Task: estimate the r2SCAN+SOC result for a Bi substitutional on Sn (Bi_Sn) (site 4 of 6) in trigonal Au1 Cu1 In1 Sn3 (P3m1) (1-in-18 replacement).
Answer: density of states within about 0.4 eV of the Fermi energy 0.369 states/eV per atom

Q: What does WC give for a Ga substitutional on Zn (Ga_Zn) in hexagonal Sr1 Zn2 (P6/mmm) (1-in-24 replacement)?
A: The density of states within about 0.4 eV of the Fermi energy is 0.673 states/eV per atom.

Task: estimate the HSE06 result for the (10-10) surface of Y6RuSb2 (P-62m) (7.0 Å film).
Answer: work function 2.86 eV

Task: estimate the r²SCAN result for a neutral Hf-on-Zn antisite in Hf4ZnInC2 (P-6m2) (32-atom cell, from the pure elements).
Answer: formation energy 0.41 eV